Formula	Symmetry	Case	Functional	Result
YPt5Sb	P4/mmm	121Sb Mössbauer spectrum	r2SCAN	antimony isomer shift referenced to InSb 2.79 mm/s; Sb quadrupole coupling constant -0.82 mm/s; main component V$_{zz}$ of the EFG tensor at Sb 1.87 ×10²¹ V/m²; EFG asymmetry parameter η at the Sb site 0.00
FeMn$_{2}$Ta$_{3}$	P4/mmm	-	r2SCAN	average imaginary part of the interband relative permittivity (800–2500 nm) 21